We ran a test of r2SCAN+U's magnetic order (no splitting calculated) on Cu9(PO4)8 (space group P-1) (remark: not an altermagnet) and found that its mean altermagnetic splitting in HSE06 is 0.000 eV.
We ran HSE06 on YMoO3 (space group Pnma) and found that its mean altermagnetic splitting in HSE06 is 0.017 eV.